Calculated properties

When zinc blende Ga0.75Sc0.25N with Y on 12.5% of the cation sites (stress-free, one quasi-random Ga30Sc12Y6N48 cell) is calculated with r2SCAN+rVV10, the cell volume divided by the number of cation sites is 25.56 Å3.
We ran r2SCAN+rVV10 on monoclinic (P21/c) Hf0.5Zr0.5O2 with La on 6.25% of the cation sites and compensating vacancies on 1.56% of the O sites (clamped to the polar phase's (111) plane at +2% biaxial strain, in its own lowest orientation, one quasi-random Hf15Zr15La2O63 cell) and found that its cell volume divided by the number of cation sites is 34.20 Å3 and its mean biaxial stress (tension positive) is -1.7 GPa.